## YCuAs2 [P4/nmm], neutral As interstitial, 32-atom cell, from the pure elements
MACE-MPA-0 (machine-learned potential) results
defect formation enthalpy ΔHf: 2.6 eV

## TaMo3S5Te3 [Pm], neutral S vacancy (site 4 of 5), 24-atom cell, from the pure elements
LDA results
remark: doubtful: it includes the strain energy of another functional's geometry
defect formation enthalpy ΔHf: 3.3 eV

## RuTe2 [Pa-3], neutral Li interstitial, 24-atom cell, Te-rich
optB86b-vdW results
remark: doubtful: it includes the strain energy of another functional's geometry
defect formation enthalpy ΔHf: 0.7 eV

## antifluorite Na2S [Fm-3m], neutral S interstitial, 48-atom cell, Na-rich
LDA results
remark: doubtful: it includes the strain energy of another functional's geometry
defect formation enthalpy ΔHf: 3.9 eV

## stannite Cu2HgSnSe4 [I-42m], neutral Se-on-Sn antisite, 32-atom cell, from the pure elements
MACE-MPA-0 (machine-learned potential) results
defect formation enthalpy ΔHf: 2.0 eV

## Ga3InN4 [P3m1], neutral indium vacancy (VIn), 32-atom supercell, elemental reference states
PBEsol results
defect formation enthalpy ΔHf: 5.8 eV

## 2H-AlCuO2, neutral aluminum vacancy (VAl), 32-atom supercell, elemental reference states
PBEsol results
defect formation enthalpy ΔHf: 9.7 eV

## Al6As3PSb2 [Pmm2], neutral arsenic vacancy (VAs) (site 2 of 3), 24-atom supercell, elemental reference states
SevenNet-0 (machine-learned potential) results
defect formation enthalpy ΔHf: 3.0 eV

## IrO4Ti [Cmmm], neutral nitrogen interstitial (N_i), 24-atom supercell, elemental reference states
PET-MAD-S 1.6 (machine-learned potential) results
defect formation enthalpy ΔHf: 3.6 eV

## Mo3ReS8 [Pmm2], neutral sulfur vacancy (VS) (site 2 of 4), 24-atom supercell, elemental reference states
PBE results
remark: doubtful: it includes the strain energy of another functional's geometry
defect formation enthalpy ΔHf: 1.4 eV

## In2SSi [R3m], neutral indium antisite on the silicon site (InSi), 28-atom supercell, elemental reference states
PET-MAD-S 1.6 (machine-learned potential) results
defect formation enthalpy ΔHf: 0.6 eV

## Al5Mo [P6322], neutral molybdenum vacancy (VMo), molybdenum-rich, 48 atoms/cell
PBEsol results
remark: doubtful
defect formation enthalpy ΔHf: 3.1 eV

## Pt3Ni5Si8 [Cm], neutral Si-on-Ni antisite (site 2 of 4), 32-atom cell, from the pure elements
r2SCAN results
remark: doubtful: it includes the strain energy of another functional's geometry
defect formation enthalpy ΔHf: 2.5 eV

## Hf2N8Si3Zr [P1], neutral nitrogen vacancy (VN) (site 8 of 8), 28-atom supercell, elemental reference states
MACE-MPA-0 (machine-learned potential) results
defect formation enthalpy ΔHf: 2.3 eV

## GeMg4O8Si [P3m1], neutral oxygen vacancy (VO) (site 4 of 4), 28-atom supercell, elemental reference states
SCAN results
remark: doubtful: it includes the strain energy of another functional's geometry
defect formation enthalpy ΔHf: 4.6 eV

## NbSi6Ta2 [C222], neutral tantalum antisite on the niobium site (TaNb), 36-atom supercell, elemental reference states
RPBE results
remark: doubtful: it includes the strain energy of another functional's geometry
defect formation enthalpy ΔHf: 0.3 eV

## AlGa5Sb6 [P3m1], neutral antimony vacancy (VSb) (site 4 of 6), 36-atom supercell, elemental reference states
PBE results
remark: doubtful
defect formation enthalpy ΔHf: 2.6 eV

## Ge5Si3 [P-42m], neutral germanium vacancy (VGe) (next to 4 Ge), biaxially strained by -1% in the (001) plane, supercell of 32 atoms, silicon-rich
MACE-MPA-0 (machine-learned potential) results
defect formation enthalpy ΔHf: 2.1 eV

## GeN4Si2 [I-42d], neutral silicon antisite on the germanium site (SiGe), 28-atom supercell, elemental reference states
PBEsol results
remark: doubtful: it includes the strain energy of another functional's geometry
defect formation enthalpy ΔHf: -2.2 eV

## Ge3Ru4Si [R3], neutral ruthenium vacancy (VRu) (next to 6 Ge, 6 Ru and 1 Si), 32-atom supercell, elemental reference states
PBEsol results
defect formation enthalpy ΔHf: 0.8 eV

## AlIn2N5Sc2 [R3m], neutral indium vacancy (VIn) (site 2 of 2), 40-atom supercell, elemental reference states
PBE results
remark: doubtful: it includes the strain energy of another functional's geometry
defect formation enthalpy ΔHf: 3.9 eV

## S4TaW [P-6m2], neutral fluorine interstitial (F_i), 24-atom supercell, elemental reference states
LDA results
remark: doubtful: it includes the strain energy of another functional's geometry
defect formation enthalpy ΔHf: -1.0 eV

## Al2Ga2GeO8 [C2/m], neutral oxygen vacancy (VO) (next to 2 Al and 1 Ge), 26-atom supercell, elemental reference states
r2SCAN results
defect formation enthalpy ΔHf: 5.8 eV

## C49 Si2Ti [Cmcm], neutral silicon vacancy (VSi) (8-fold site), silicon-rich, 30 atoms/cell
LDA results
remark: doubtful: it includes the strain energy of another functional's geometry
defect formation enthalpy ΔHf: 1.6 eV